Calculated properties

CaCrP2O7 (P-1)
functional: r2SCAN+U
density: 3.37 g/cm³
energy above competing phases: 15 meV/atom

HgMg2BiNa7TeO12 (C2)
functional: r²SCAN
density: 5.44 g/cm³
energy above competing phases: 28 meV/atom
cohesive energy: 3.82 eV/atom

SnLi2Se2Cl2 (R-3m)
functional: r²SCAN
density: 3.59 g/cm³
energy above competing phases: 34 meV/atom
cohesive energy: 3.34 eV/atom

MoPo2 (P63/mmc)
functional: r2SCAN+D4
density: 10.10 g/cm³
energy above competing phases: 68 meV/atom

NiP (Fm-3m)
functional: r²SCAN
density: 4.68 g/cm³
energy above competing phases: 287 meV/atom
cohesive energy: 4.22 eV/atom
states at Fermi level: 0.41 per eV per atom

ZnWO4 (P2/c)
functional: r²SCAN
density: 7.91 g/cm³
cohesive energy: 5.61 eV/atom
experimental value: density = 7.87 g/cm³

Ba3LaSi4 (Pmm2)
functional: r²SCAN
density: 4.58 g/cm³
energy above competing phases: 63 meV/atom
cohesive energy: 4.14 eV/atom
states at Fermi level: 0.50 per eV per atom

ZrTiN2 (I41/amd)
functional: r²SCAN
density: 6.38 g/cm³
energy above competing phases: 76 meV/atom
cohesive energy: 6.85 eV/atom
states at Fermi level: 0.41 per eV per atom